{"formula": "N2O adsorbed on hydroxylated monoclinic HfO2(-111), with 2.3 terminal OH and 2.3 bridging OH per nm²", "case": "coverage 0.76 per nm², intact", "xc": "r²SCAN+rVV10", "slab deformation energy [eV]": 0.04, "distortion energy of the adsorbate, E_dist,ads [eV]": 0.01, "adsorbate-surface interaction energy relative to the deformed fragments [eV]": -0.67, "ΔEc,nl on adsorption (nonlocal dispersion term) [eV]": -0.21, "ΔZPVE upon adsorption [eV]": 0.03, "maximum harmonic frequency of the adsorbate [cm⁻¹]": 2367}
{"formula": "Hf(OMe)4 adsorbed on Si(100)-(2×1), with one H on each dimer atom", "case": "coverage 0.85 per nm², intact", "xc": "r²SCAN+rVV10", "slab deformation energy [eV]": 0.01, "distortion energy of the adsorbate, E_dist,ads [eV]": 0.10, "adsorbate-surface interaction energy relative to the deformed fragments [eV]": -0.59, "ΔEc,nl on adsorption (nonlocal dispersion term) [eV]": -0.41}